DFT results

formula; space group; theory; remark; E_f [eV per atom]
PbMg4SeTe4; I4/mmm, tetragonal; DFT-PBEsol; -; -0.8
AgCu2Al; Ama2, orthorhombic; PET-MAD-S 1.6 (machine-learned potential); -; -0.1
Hg2GeSiBi4; I-4, tetragonal; PET-OMAD-S (machine-learned potential); -; 0.2
PtSnS; Pca2_1, orthorhombic; DFT (r2SCAN); -; -0.7
NaTlFe2S4; Cm; DFT-PBEsol; "not the ground state; doubtful"; -0.5
ordered Mg0.75Hg0.25Se; Cmmm, orthorhombic; SevenNet-l3i5 (machine-learned potential); -; -0.9
Ga4BSb5; Imm2, orthorhombic; DFT (r2SCAN); -; -0.1
Ti2W2C3; Imm2, orthorhombic; MS1; doubtful: it includes the strain energy of another functional's geometry; -0.4
ZrRhCuSn; F-43m, cubic; RPA@r2SCAN; -; -0.6
B5N2As3; R3m, rhombohedral; r2SCAN+SOC; -; 0.1
Cs4Cu2AuAg; Pmm2, orthorhombic; SCAN+rVV10; doubtful: it includes the strain energy of another functional's geometry; 0.1
Ga7N2P4As; R3m, rhombohedral; DFT-PBEsol; -; -0.2
In5B2Sb7; I-4m2, tetragonal; DFT-PBEsol; -; 0.3
CrSbF6; R-3, rhombohedral; DFT-PBEsol; -; -2.4
BiTeO; I4/mmm, tetragonal; BEEF-vdW; -; -0.7
CdIn2SiP4; I-42m; mBEEF; doubtful: it includes the strain energy of another functional's geometry; -0.3